Calculated properties

Within DFT (LDA), In<sub>4</sub>NAs<sub>3</sub> (space group Pmm2, No. 25) (+1% isotropic strain within the (010) plane) is found to have a cell parameter a of 4.094 Å, a unit-cell edge length b of 8.168 Å, a cell length c of 5.754 Å, a density ρ of 6.024 g cm⁻³, a nearest-neighbor distance averaged over all atoms of 2.390 Å and a d<sub>min</sub>(As–first shell) of 2.564 Å. intermetallic Ti<sub>2</sub>Ta<sub>2</sub>Ru<sub>5</sub>Ni (space group P4mm, No. 99) was studied in PET-OMat-S (machine-learned potential), where its elastic constant C<sub>44</sub> equals 85.15 GPa, its Poisson's ratio (Voigt–Reuss–Hill average) equals 0.314, its speed of sound (longitudinal, polycrystalline) equals 5.446 km/s, its S-wave velocity of the polycrystalline material equals 2.836 km/s and its Debye temperature from elastic wave velocities equals 384.9 K. PbCdSTe (space group Pmm2, No. 25) was studied in DFT-PBEsol, where its E<sub>form</sub> equals -0.35 eV atom⁻¹. Within HSE06@PBE, Ga<sub>2</sub>AlBP<sub>4</sub> (space group Pm, No. 6) is found to have a calculated direct band gap of 1.526 eV.